{"compound": "La2Ga4O9", "space_group": "Pbam, orthorhombic", "method": "r2SCAN+rVV10", "shear modulus μ [GPa]": 54, "elastic modulus [GPa]": 142}
{"compound": "6R-CaGe2", "space_group": "R-3m, rhombohedral", "method": "r2SCAN+rVV10", "shear modulus μ [GPa]": 40, "elastic modulus [GPa]": 98}
{"compound": "NaCo3O6", "space_group": "C2/m, monoclinic", "method": "DFT-r2SCAN", "shear modulus μ [GPa]": 43, "elastic modulus [GPa]": 108}
{"compound": "Cr2TeO6", "space_group": "P42/mnm", "method": "r2SCAN+rVV10", "shear modulus μ [GPa]": 115, "elastic modulus [GPa]": 296}
{"compound": "NbRh", "space_group": "P2/m", "method": "DFT-r2SCAN", "shear modulus μ [GPa]": 49, "elastic modulus [GPa]": 138}
{"compound": "AgCd2InSe2S2", "space_group": "Cm, monoclinic", "method": "r2SCAN+rVV10", "shear modulus μ [GPa]": 14, "elastic modulus [GPa]": 38}
{"compound": "SrSn3", "space_group": "R-3m, rhombohedral", "method": "DFT-PBEsol", "shear modulus μ [GPa]": 19, "elastic modulus [GPa]": 50}
{"compound": "Li5Ni2Fe5O12", "space_group": "C2", "method": "r2SCAN+U", "shear modulus μ [GPa]": 88, "elastic modulus [GPa]": 221}
{"compound": "GaMoO3", "space_group": "C2/c, monoclinic", "method": "r2SCAN+U", "shear modulus μ [GPa]": 42, "elastic modulus [GPa]": 116}
{"compound": "V2Cr2C3", "space_group": "C2/m", "method": "DFT-PBEsol", "shear modulus μ [GPa]": 155, "elastic modulus [GPa]": 383}
{"compound": "Cu2CdGeSeS3", "space_group": "Cm", "method": "DFT-r2SCAN", "shear modulus μ [GPa]": 28, "elastic modulus [GPa]": 75}
{"compound": "ZnTi4N3", "space_group": "P63/mmc", "method": "DFT-PBEsol", "shear modulus μ [GPa]": 122, "elastic modulus [GPa]": 305}
{"compound": "MgFe2PdO6", "space_group": "R3", "method": "DFT-r2SCAN", "shear modulus μ [GPa]": 85, "elastic modulus [GPa]": 222}
{"compound": "triclinic NiV2O6", "method": "r2SCAN+U+rVV10", "shear modulus μ [GPa]": 64, "elastic modulus [GPa]": 162}
{"compound": "HfZr2Si2", "space_group": "P4/mbm, tetragonal", "method": "DFT-r2SCAN", "shear modulus μ [GPa]": 100, "elastic modulus [GPa]": 243}
{"compound": "Ba3Al2O6", "space_group": "I4/mmm, tetragonal", "method": "r2SCAN+rVV10", "shear modulus μ [GPa]": 55, "elastic modulus [GPa]": 142}